{"compound": "alpha-SnO", "method": "r2SCAN+rVV10", "average DOS within approximately ±0.2 eV of the Fermi level [states/eV per atom]": 0.028}
{"compound": "MoPt", "system": "(100) film, about 9 Å thick ({0001} on the underlying hexagonal axes), with Fe for the outermost Mo", "method": "PBEsol", "average DOS within approximately ±0.2 eV of the Fermi level [states/eV per atom]": 1.035, "spin polarization around the Fermi energy [%]": -19.11, "highest spin magnetic moment among all atomic sites [μ_B]": 2.934}